First-principles data

| Compound | Space group | Functional | Remark | Energy of mixing from Pb3TeO4Br2 and Sn3TeO4Br2 in the Amm2 structure [meV/atom] |
|---|---|---|---|---|
| Sn2PbTeO4Br2 | Amm2, No. 38 | MACE-MPA-0 (machine-learned potential) | doubtful: the cell and its end members may not have kept one structure | 7.113 |
| SnPb2TeO4Br2 | Amm2 | r2SCAN meta-GGA | doubtful: the cell and its end members may not have kept one structure | -27.84 |